Task: estimate the SevenNet-l3i5 (machine-learned potential) result for BaSrCuO<sub>3</sub> (space group #44).
Answer: energy relative to the C2/m order with 56% unlike pairs 6.296 meV/atom